Formula & Case & Theory & Remark & +1/-1 transition level above the VBM of bixbyite In$_{2}$O$_{3}$ [eV] & Transition level below conduction band of bixbyite In2O3 (+1/-1) [eV] & E$_{t}$ − E$_{v}$ (+1/-1), a-Al$_{2}$O$_{3}$ [eV] & Trap depth below the conduction band of amorphous Al$_{2}$O$_{3}$, +1/-1 transition [eV] \\
\hline
interstitial H near the interface of amorphous Al2O3 on bixbyite In2O3(001) & 0.4 Å into the amorphous Al2O3 from interface 2, bonded to 1 O at charge +1, bonded to 1 In at charge -1 & HSE06 & one site in one model; one charge is only metastable; this method missed its lab check & 4.20 & -1.60 & 3.75 & 1.68 \\